crystal & space group & method & ρ [g/cm3] & energy above the convex hull of competing phases [meV atom⁻¹] & E$_{coh}$ [eV per atom] \\
\hline
Hf$_2$TiO$_6$ & P4$_2$/mnm & r2SCAN+rVV10 & 7.87 & 57 & 7.58 \\